First-principles data

When ClO$_8$P$_2$U in C2/m, no. 12 is calculated with DFT-r2SCAN, the total magnetic moment per atom is 0.00 μB/atom.